First-principles data

[r2SCAN+rVV10] Li5Sb4 in Immm: spectral width of the hyperbolic region = 1.93 eV, C* value in CIELAB colour space = 2, L* value = 81, a* value = -1, CIE b* = -2, plasma energy (minimum over polarisation directions) = 3.54 eV
[DFT-r2SCAN] Sr-Pt-Ga compound SrPt2Ga2 in P4/nmm, #129: enthalpy of formation = -0.94 eV atom⁻¹
[AMSET (r2SCAN's bands fitted to HSE06's, with spin-orbit coupling)] lithium copper sulfide Li3CuS2 in P-4m2, #115, temperature: 300, bands: hse06, carriers: holes, doping: 19: p-type carrier mobility at 300 K computed with AMSET = 17 cm²/Vs, AMSET hole mobility along the second-best axis at 300 K = 18 cm²/Vs, relative contribution of polar optical phonons to hole scattering in the pure crystal at 300 K = 96 %, Fröhlich scattering rate for holes in the pristine material at 300 K = 89.9 per ps, hole mobility at p = 10¹⁹ cm⁻³ and 300 K (AMSET) = 16 cm²/Vs, AMSET electrical conductivity at 300 K for a hole concentration of 10¹⁹ cm⁻³ = 26 S/cm
[a calculation of effective masses (r2SCAN on HSE06's structure, without spin-orbit coupling)] potassium silver palladium chloride K2AgPdCl5 in P4/mmm, #123: direction-averaged hole mass = 0.62 m0, conduction-band density of states effective mass = 0.51 m0, electron effective mass in the lightest direction = 0.51 m0, electron effective mass in the heaviest direction = 0.53 m0, energy separation to the next conduction band at the CBM = 4.25 eV, valence-band DOS effective mass = 1.23 m0
[DFT-PBEsol] Ta2MoH2 in C2/m: lowest zone-center optical phonon frequency = 121 cm⁻¹, frequency of the highest optical mode at q = 0 neglecting LO–TO splitting = 1542 cm⁻¹, frequency of H vibrating in phase with its periodic images = 1300 cm⁻¹
[r2SCAN+rVV10] CaBiO2Br in I4mm, #107: enthalpy of formation = -2.16 eV atom⁻¹
[r2SCAN, from the optical spectrum] barium palladium phosphide BaPd2P4 in I4/mmm, #139: plasma frequency of the conduction electrons = 2.92 eV
[DFT-HSE06] thallium magnesium selenide Tl2MgSe4 in I-4, #82: theoretical energy gap = 1.32 eV
[optB86b-vdW] mercury bromide HgBr in C2/m, #12: enthalpy of formation = -0.33 eV atom⁻¹ [expt.: Hg2Br2 (I4/mmm): formation enthalpy -48.7 kcal/mol, or -0.528 eV/atom (298 K)]
[DFT-r2SCAN] La2PSe in R-3m, #166: plasma energy ħω_p (r2SCAN) = 4.01 eV, 300 K resistivity of 8-nm-wide square nanowires calculated with the r²SCAN functional = 44.5 μΩ cm, electrical resistivity due to phonon scattering at 77 K, calculated with Ziman's formula and the r2SCAN functional = 3.45 μΩ cm, phonon-limited temperature coefficient of resistivity α (300 K) = 0.361 % per K, Drude mean free time of electrons at 300 K from the r2SCAN functional = 14.3 fs, resistivity anisotropy ρ_max/ρ_min (r2SCAN) = 1.19
[r2SCAN+rVV10] LuIn5P6S24 in P-4, #81, spin polarisation off: volume per atom = 24.2 Å3/atom
[PET-MAD, by classical dynamics at 300 K] Co3OsSb12 in R-3, temperature: 1200: linear expansion coefficient α at 300 K from uMLIP molecular dynamics = 8.5 ppm/K
[r2SCAN+rVV10] Ca3AsBr3 in Pm-3m, #221: volume per atom = 29.2 Å3/atom
[DFT-HSE06] cesium silver palladium chloride Cs2AgPdCl5 in P4/mmm, #123: theoretical energy gap = 2.19 eV
[DFT-PBE] MgGaAl in Pnma: magnetic moment per atom = 0.00 μ_B/atom
[DFT-r2SCAN] indium tin bromide InSn2Br5 in I4/mcm, #140: electron effective mass m* = 0.51 m0